First-principles data

a-Tb0.7Ba0.3O0.98N0.25/4H-SiC heterojunction by dielectric-dependent PBE0 (remark: a learned potential made the glass; 4f levels left out) -> calculated dielectric film band gap (Eg) 3.174 eV